First-principles data

r2SCAN molecular dynamics run on Si(111), with one H on each top Si atom, then modified (added H: 1.7 per nm²), recoil ejection of SiH from the surface, kick along the outward normal to the group SiH as a whole, which has 3 Si-Si bonds to the surface and whose Si lies 1.50 Å below the highest atom, 1.15 nm² cell at 0 K, one trajectory after a recoil of 9.896 eV finished: maximum pull-back force F_max(SiH) = 5.11 eV/Å, vertical displacement of SiH at maximum force = 1.32 Å, θ of ejected SiH (from the normal, on clearing the surface) = 6 degrees, parallel kinetic energy E_∥ of SiH on clearing the surface = 0.00 eV, kinetic part of the SiH rovibrational energy at escape = 0.17 eV, E_k(slab) when the SiH gets clear of the surface = 1.02 eV